Simulation summary

Crystal & System & Functional & Remark & Outward E$_{kin}$ of AlBr$_3$ after escape (estimate for 1.834 eV recoil) [eV] \\
\hline
Br/Al(111) at a coverage of 10.9 atoms/nm² & recoil ejection of AlBr2 from the surface, outward momentum normal to the surface imparted to the entire AlBr$_2$ moiety, attached via 2 Al–Br bonds with its Al lying 2.06 Å beneath the topmost atom, 0.83 nm² simulation cell, 0 K & r2SCAN molecular dynamics & not checked against measurements; may be off, as the trajectory didn't conserve energy well & 0.07 \\